Computed values

With DFT (LDA), we obtain for wurtzite GaP (P63mc) (+4.5% shear strain between [1-100] and [0001]) a directionally averaged hole effective mass (harmonic mean) of 0.251 m₀, a strain-induced change in total energy of 5.362 meV atom⁻¹ and a tangential stress of 1.899 GPa. In experiments on unstrained GaP (F-43m), the hole mass is 0.6 m_e (weighted average).
Calculations on tetragonal BaRuPF (P4/nmm, tetragonal) (ε = +2% along [100], all other strain components zero) with PBEsol+DMFT yield a largest screened d-shell local moment in the paramagnetic phase of 0.092 Bohr magnetons, a largest instantaneous d-shell moment m$_{inst}$ of 1.425 Bohr magnetons and a quasiparticle mass enhancement factor m*/m$_b$ of 1.098.
Calculations on cubic NbMnIrAl (F$\bar{4}$3m, cubic) with DFT-HSE06 yield a ΔE$_f$ of -0.41 eV per atom.
Calculations on MnFeNi2 (Pmmm) with DFT-PBEsol (remark: not the ground state) yield a cell length a of 2.448 angstrom, a unit-cell edge length b of 3.556 angstrom, a lattice constant c of 4.912 angstrom, a density of 8.860 g/cm^3, an average nearest-neighbor distance ⟨d$_{NN}$⟩ of 2.447 angstrom and a shortest Ni nearest-neighbour distance of 2.445 angstrom.
Calculations on orthorhombic YGe$_3$ (Cmcm, orthorhombic) (+1% (100) biaxial strain) with DFT-r2SCAN yield a V/N of 20.9 A^3/atom.
Calculations on monoclinic C$_6$H$_4$S$_4$ (P2$_1$/c, monoclinic) (6 GPa) with DD-RSH-CAM yield a calculated minimum vertical band gap of 2.092 eV.
Calculations on cubic Nb$_{15}$Sn (Pm$\bar{3}$m, cubic) with DFT-PBEsol yield a V/N of 17.7 A^3/atom.
With DFT-HSE06, we obtain for tetragonal Ba$_2$Cu$_2$AsSbF$_2$ (P4mm, tetragonal) an electronic density of states near the Fermi level (within about 0.2 eV) of 0.244 states/eV per atom.
With EAM (force field), we obtain for monoclinic CoFe$_8$Pd$_3$ (P2/m, monoclinic) a lowest optical phonon frequency at Γ (imaginary shown as negative) of 64.39 cm^-1.
Calculations on hexagonal Sc$_3$IrCuNiAl$_3$ (P$\bar{6}$2m, hexagonal) with PET-OMat-S (machine-learned potential) yield a V/N of 16.9 A^3/atom.
Calculations on orthorhombic Li$_2$MgF$_4$ (Cmmm, orthorhombic) with RPA@r2SCAN yield a ΔE$_f$ of -3.37 eV per atom.
Calculations on tetragonal Hf$_5$Fe$_4$Ga (P4/mmm, tetragonal) with DFT-PBEsol yield a bulk elastic modulus of 167 GPa.